Calculated properties

ZrBaTe₃ (space group Pnma) / the study of doping limits (r2SCAN, against HSE06's band edges) / n-type dopability limit below the conduction-band minimum (CBM) -0.58 eV / lowest Fermi level attainable by p-type doping, referenced to the VBM -0.62 eV
SnCdCu₂Se₃S (space group Cm) / the study of doping limits (r2SCAN, against HSE06's band edges) / n-type dopability limit below the conduction-band minimum (CBM) 0.04 eV / lowest Fermi level attainable by p-type doping, referenced to the VBM 0.14 eV